Simulation summary

We ran r2SCAN+rVV10 on InGaSe3 (space group Cmc21) and found that its magnetic moment is 0.00 μB/atom.

We ran r²SCAN on a (1 0 1) slab of Ag2Ge2Sb2Se5S (space group P21) and found that its surface energy is 0.19 J/m2.